HSE06 hybrid DFT run on corundum-type Mg4Nb2O9, Mg 2p3/2 finished: EB referred to the valence-band maximum (VBM) = 46.67 eV
r2SCAN meta-GGA run on monoclinic wolframite-type CuWO4 [P2/c, No. 13], at a temperature of 300 K finished: 50% thermal conductivity accumulation frequency at 100 nm grain size = 85 cm⁻¹, 90% thermal conductivity accumulation frequency at 100 nm grain size = 341 cm⁻¹
r2SCAN+U run on FeSO4 [Pnma, No. 62], at a temperature of 300 K finished: frequency at which the normalised accumulated lattice thermal conductivity reaches 50% = 69 cm⁻¹, frequency at which the normalised accumulated lattice thermal conductivity reaches 90% = 190 cm⁻¹
r2SCAN meta-GGA run on NaBa2AgO4 [P4/mmm, No. 123] finished: single-axis rms displacement u_rms (Na, 0 K) = 0.063 Å, single-axis rms displacement u_rms (Ag, 0 K) = 0.034 Å, single-axis rms displacement u_rms (Ba, 0 K) = 0.037 Å, single-axis rms displacement u_rms (O, 0 K) = 0.062 Å
r2SCAN meta-GGA run on Sr2CaF6 [Immm, No. 71] finished: first moment of the normalized strontium partial phonon density of states = 154 cm⁻¹, first moment of the normalized calcium partial phonon density of states = 212 cm⁻¹, first moment of the normalized fluorine partial phonon density of states = 257 cm⁻¹
r2SCAN+rVV10 and r2SCAN run on Ag3SbSe2S2 [C2, No. 5] (remark: signs depend on the cell's orientation) finished: piezoelectric coefficient d14 = -9.9 pC/N, piezoelectric coefficient d16 = 8.9 pC/N, piezoelectric coefficient d21 = 3.8 pC/N, piezoelectric coefficient d22 = 13.7 pC/N, piezoelectric coefficient d23 = -11.4 pC/N, piezoelectric coefficient d25 = -3.7 pC/N
r2SCAN+U run on Zn2FeAl3O8 [R-3m, No. 166] finished: maximum phonon frequency = 789 cm⁻¹, frequency of the highest longitudinal optical (LO) mode at the Γ point = 767 cm⁻¹, average phonon wavenumber = 425 cm⁻¹, Debye temperature ΘD based on the mean phonon frequency ⟨ω⟩ = 816 K, widest phononic band gap = 0 cm⁻¹, zero-point energy = 79.1 meV atom⁻¹
r2SCAN meta-GGA run on Cu2ZnSiSe2S2 [C2, No. 5] finished: E_above_hull = 10 meV atom⁻¹, cohesive energy Ec = 3.69 eV per atom, calculated density = 4.73 g cm⁻³
r2SCAN + SOC run on Y3NbO7 [C2221], electrons finished: maximum S²σ/τ at room temperature = 9.5 ×10¹⁰ W/(m K² s), maximum S²σ/τ at 600 K = 21 ×10¹⁰ W/(m K² s), maximum S²σ/τ at 900 K = 28 ×10¹⁰ W/(m K² s)
r2SCAN meta-GGA run on SmRuAsO [P4/nmm, No. 129] finished: distance between the nearest samarium and oxygen atoms = 2.31 Å, distance between the nearest ruthenium and arsenic atoms = 2.42 Å
HSE06 + SOC run on Cd4ZnSe5 [R3m, No. 160] finished: intrinsic carrier density at 900 K = 2.4e+15 cm^-3
r2SCAN + SOC run on Rb2H7P3O9 [P-1], electrons finished: maximum S²σ/τ at room temperature = 5.6 ×10¹⁰ W/(m K² s), maximum S²σ/τ at 600 K = 8.2 ×10¹⁰ W/(m K² s), maximum S²σ/τ at 900 K = 8.3 ×10¹⁰ W/(m K² s)
r2SCAN + SOC run on Cu2CdGeTe3Se [Cm, No. 8], electron carriers (remark: The undoped crystal's own electrons and holes change the coefficient by 10 μV/K or more up to 10¹⁹ per cm³ at 300 K, up to 10¹⁹ at 600 K and up to 10²⁰ at 900 K, and the second set's often at heavier doping and lower temperature too. Those values hang on the gap, and on giving electrons and holes the same relaxation time. r2SCAN usually makes a gap too narrow. HSE06 gives these bands a gap of 0.52 eV) finished: Seebeck coefficient at room temperature and a carrier concentration of 1e+18 cm⁻³ = -72 μV K⁻¹, Seebeck coefficient at room temperature and a carrier concentration of 1e+19 cm⁻³ = -125 μV K⁻¹, Seebeck coefficient at room temperature and a carrier concentration of 1e+20 cm⁻³ = -54 μV K⁻¹
r2SCAN+rVV10 and r2SCAN run on AuI [P4_2/ncm, No. 138] finished: ν of the strongest IR band = 194 cm⁻¹, intensity of the strongest infrared line = 8.73 km/mol, total infrared absorption intensity = 24.2 km/mol, maximum polar LO phonon wavenumber = 197 cm⁻¹
r2SCAN meta-GGA run on Ba2In2O5 [C2/m, No. 12] finished: u_rms(Ba) along a at 298 K = 0.094 Å, root mean square displacement (RMSD) of Ba along the crystallographic b axis at 298 K = 0.095 Å, rms displacement of Ba along c at 298 K = 0.101 Å, u_rms(In) along a at 298 K = 0.072 Å, root mean square displacement (RMSD) of In along the crystallographic b axis at 298 K = 0.070 Å, rms displacement of In along c at 298 K = 0.086 Å
r2SCAN meta-GGA run on MgAl10O16 [R3m, No. 160] finished: maximum phonon frequency = 927 cm⁻¹, frequency of the highest longitudinal optical (LO) mode at the Γ point = 927 cm⁻¹, average phonon wavenumber = 493 cm⁻¹, Debye temperature ΘD based on the mean phonon frequency ⟨ω⟩ = 945 K, widest phononic band gap = 0 cm⁻¹, zero-point energy = 91.6 meV atom⁻¹
r2SCAN meta-GGA run on ilmenite-type ZnGeO3 finished: ν of the strongest IR band = 484 cm⁻¹, intensity of the strongest infrared line = 1429 km/mol, total infrared absorption intensity = 3428 km/mol, maximum polar LO phonon wavenumber = 709 cm⁻¹
r2SCAN+rVV10 run on Ge(SO4)2 [C2/c], at 300 K finished: third- to second-order force ratio F3/F2 in percent at classical thermal displacements = 12, four-phonon percentage of the total scattering rate of heat-carrying phonons = 20, percentage contribution of tunneling to thermal conductivity = 8
HSE06 hybrid DFT run on RbFeS2 [Immm] finished: ion-clamped dielectric constant = 4.53, refractive index n = 2.13, birefringence = 0.523, optical reflectivity at photon energies below Eg = 0.130, high-frequency polarizability α∞ = 13.4 Å³ per formula unit
r2SCAN + SOC run on Ba4Nb2WO12 [R3m], holes (remark: The holes are so heavy that they may hop rather than move in bands, which the calculation assumes) finished: Seebeck coefficient at 600 K and a carrier concentration of 1e+18 cm⁻³ = 838 μV K⁻¹, Seebeck coefficient at 600 K and a carrier concentration of 1e+19 cm⁻³ = 640 μV K⁻¹, Seebeck coefficient at 600 K and a carrier concentration of 1e+20 cm⁻³ = 441 μV K⁻¹, Seebeck coefficient at 600 K and a carrier concentration of 1e+21 cm⁻³ = 241 μV K⁻¹
r2SCAN meta-GGA run on grossite (CaAl4O7), at a temperature of 300 K finished: lattice thermal conductivity = 6.7 W m⁻¹ K⁻¹, isotopically pure lattice thermal conductivity = 6.7 W m⁻¹ K⁻¹, κL at 100 nm grain size = 4.5 W m⁻¹ K⁻¹, lattice thermal diffusivity αL = 3.0 mm²/s, constant-volume heat capacity = 2.24 MJ/(m³ K), heat-capacity-weighted anharmonic linewidth (% of frequency) = 2.0
r2SCAN meta-GGA run on α-K3NiO2 (remark: has imaginary modes; without LO-TO splitting) finished: highest-frequency Γ mode without LO–TO splitting = 677 cm⁻¹
r2SCAN + SOC run on Ag2Al2GeO6 [C2/m, No. 12], hole carriers finished: Seebeck coefficient at room temperature and a carrier concentration of 1e+18 cm⁻³ = 664 μV K⁻¹, Seebeck coefficient at room temperature and a carrier concentration of 1e+19 cm⁻³ = 466 μV K⁻¹, Seebeck coefficient at room temperature and a carrier concentration of 1e+20 cm⁻³ = 270 μV K⁻¹, Seebeck coefficient at room temperature and a carrier concentration of 1e+21 cm⁻³ = 89 μV K⁻¹
r2SCAN meta-GGA run on Ti4GeN3 [P6_3/mmc, No. 194] finished: percent a-axis strain at 1% volumetric strain = 0.33, percent change in lattice parameter c per 1% change in volume = 0.34